Computed values

Within LAK on r2SCAN geometries, an In atom (bonded to 5 O; 3.96 Å from the defect) at an O vacancy holding one H (charge +1; as H on metal; the missing O was bonded to 2 In, 1 Ga and 1 Zn; nearest metals Ga at 1.7 Å, In at 2.2 Å, In at 2.5 Å, Zn at 2.5 Å and Ga at 3.2 Å) in amorphous In-Ga-Zn-O (In:Ga:Zn = 2:1:3) (remark: such values missed their lab check, which had only other elements; a learned potential made the glass) is found to have a C_Q(¹¹⁵In) of 281 MHz.
Within LAK on r2SCAN geometries, an In atom (bonded to 6 O; 3.56 Å from the defect) at an O vacancy (charge +2; the missing O was bonded to 3 In; nearest metals In at 2.0 Å, In at 2.1 Å, In at 2.2 Å, In at 3.4 Å and In at 3.6 Å) in In2O3 in the amorphous state (remark: such values missed their lab check, which had only other elements; a learned potential made the glass) is found to have a C_Q(¹¹⁵In) of -154 MHz.